DFT results

Hg on Si's site in α-quartz SiO2 (space group P3221) (charge -2) was studied in r²SCAN (remark: such values missed their lab check), where its initial-state chemical shift of the oxygen 1s binding energy, referenced to the perfect lattice, for the atom with the higher value of 2 distinct kinds lying 3.4 Å from the centre of the defect equals -1.59 eV, its O 1s XPS binding energy shift from the pristine host (initial-state approximation, one atom 3.7 Å away from the defect center) equals -1.78 eV and its initial-state O 1s core-level binding-energy shift relative to the perfect crystal, averaged over 2 atoms 3.8 Å from the defect center equals -1.52 eV.